Computed values

At the r²SCAN+rVV10//rev-vdW-DF2 level, the reaction CH3CH(CH3)OH* → CH3C(CH3)OH* + H* on Ru(0001) precovered with 9.8 O per nm² (1.02 nm² cell) (remark: the same calculation in rev-vdW-DF2 missed its lab check on clean surfaces' barriers; the barrier may be too high, as the path starts above the reactants' lowest state; the barrier may be too low, as DFT didn't follow the whole path) shows an activation energy from the adsorbed reactant of 1.60 eV and an Ea,app (from the gas-phase reactant) of 0.14 eV.
At the r²SCAN+rVV10//rev-vdW-DF2 level, the reaction NHN* → N2* + H* on Rh(100) (remark: the same calculation in rev-vdW-DF2 missed its lab check) shows an activation energy from the adsorbed reactant of 0.84 eV.
According to r²SCAN+rVV10//rev-vdW-DF2, the dissociation of adsorbed Si3H8 into adsorbed SiH3SiHSiH3 and H on the Si-terminated C54-TiSi2(111) surface precovered with 3.7 N(CH3)2/nm² (supercell area of 1.36 nm²) (remark: the same calculation in rev-vdW-DF2 missed its lab check on clean surfaces' barriers; an adsorbed state may be short-lived; it may split as it lands; the layer rearranges into a higher form than its reference, and a lower one may exist) has an activation energy from the adsorbed reactant of 0.54 eV.
According to rev-vdW-DF2, dissociation of adsorbed Ir(acac)(CO)2 into adsorbed Ir(acac)(CO) and CO on Ir(211) holding 2.2 B adatoms per nm² (1.82 nm² cell, acac: acetylacetonate) (remark: this method missed its lab check on clean surfaces' barriers) has an activation energy from the adsorbed reactant of 0.20 eV and an Ea,app (from the gas-phase reactant) of -3.32 eV.
According to r²SCAN+rVV10//rev-vdW-DF2, the reaction Ru(dmbd)(CO)3* → Ru(CH3C(CH2)C(CH2)CH2)(CO)3* + H* on Al-terminated RuAl(100) precovered with 22.3 Ru per nm² (1.61 nm² cell, dmbd: 2,3-dimethylbutadiene) (remark: the same calculation in rev-vdW-DF2 missed its lab check on clean surfaces' barriers; may include the slab's own magnetism; an adsorbed state may be short-lived; it may split as it lands; the search may have missed a lower arrangement of the layer) has an activation energy from the adsorbed reactant of 0.31 eV.
According to RPBE//rev-vdW-DF2, MoF6(ads) → MoF5(ads) + F(ads) on Mo(321) at a CH3 precoverage of 5.4 nm⁻² (supercell area of 1.11 nm²) (remark: it may split as it lands; further bonds break past the saddle) has an activation energy from the adsorbed reactant of 0.00 eV.
At the optB88-vdW//rev-vdW-DF2 level, the surface reaction AlHI2* → AlHI* + I* over η2-CuAl(001) (Al/Cu termination, b < c < a setting) (remark: the same calculation in rev-vdW-DF2 missed its lab check) shows an activation energy from the adsorbed reactant of 0.09 eV and an Ea,app (from the gas-phase reactant) of -2.27 eV.
At the RPBE//rev-vdW-DF2 level, AlH(CH3)2* → AlH(CH3)* + CH3* on Al-terminated NiAl(100) (remark: the saddle has no imaginary mode on a rigid slab; the top lies below the separated reactants or products) shows an activation energy from the adsorbed reactant of -0.01 eV and an Ea,app (from the gas-phase reactant) of -1.48 eV.
At the RPBE//rev-vdW-DF2 level, the surface reaction TiF4* → TiF3* + F* on aluminum-terminated Al3Ti(110) precovered with 5.7 C2H5/nm² (supercell area of 1.4 nm²) (remark: the surface itself rearranges; the layer rearranges into a higher form than its reference, and a lower one may exist; an adsorbed state may be short-lived; the barrier may be too high, as the path starts above the reactants' lowest state; the saddle has no imaginary mode on a rigid slab; the reactant is unbound in this method, so this means little) shows an activation energy from the adsorbed reactant of 0.80 eV.
At the rev-vdW-DF2 level, SiHCl3* scission to SiHCl2* + Cl* on Si-terminated CoSi2 (111) precovered by 9.0 Cl nm⁻² (supercell area of 1.12 nm²) (remark: this method missed its lab check on clean surfaces' barriers; the surface itself rearranges; the barrier may be too high, as the path starts above the reactants' lowest state; the saddle has no imaginary mode on a rigid slab; may include a further rebuilding of the surface; the saddle is mainly another motion than the bond's breaking) shows an activation energy from the adsorbed reactant of 3.57 eV.
At the rev-vdW-DF2 level, H loss from adsorbed SiH2Cl2 to give SiHCl2* and H* on the Ni/Si termination of NiSi(111) after preadsorption of 8.6 CO/nm² (supercell area of 1.16 nm²) (remark: this method missed its lab check on clean surfaces' barriers; the surface itself rearranges; the barrier may be too high, as the path starts above the reactants' lowest state) shows an activation energy from the adsorbed reactant of 1.40 eV.
According to RPBE//rev-vdW-DF2, the reaction Hf(MeCp)N* → Hf(MeCp)* + N* on Hf/N-terminated HfN(100) (remark: the saddle has no imaginary mode on a rigid slab) has an activation energy from the adsorbed reactant of 2.39 eV.